Calculated properties

IrCo2AgAl4 [C2] was studied in DFT-PBEsol, where its D(E) averaged from about 0.4 eV below to about 0.4 eV above EF equals 0.481 states/eV per atom and its E − E(R-3m ordering) equals -4.427 meV atom⁻¹.
Mn3Fe3Co2Ni4 [P2/m] (using the Mn3Fe3Pt2Ni4 cell parameters) was studied in DFT-PBEsol, where its D(E) averaged from about 0.4 eV below to about 0.4 eV above EF equals 1.084 states/eV per atom, its spin polarisation in the vicinity of the Fermi level equals -29.22 % and its largest atomic spin magnetic moment equals 3.285 μ_B.
Within PBEsol+SOC, Mn2Cu9Sb [P4/mmm] (under 3 GPa) is found to have a D(E) averaged from about 0.4 eV below to about 0.4 eV above EF of 0.540 states/eV per atom, a largest atomic spin magnetic moment of 3.609 μ_B and a maximum on-site orbital magnetic moment (absolute value) of 0.012 μ_B.
MnAl12 [Im-3] ((001) plane strained biaxially by +0.75%) was studied in vdW-DF, where its D(E) averaged from about 0.4 eV below to about 0.4 eV above EF equals 0.297 states/eV per atom.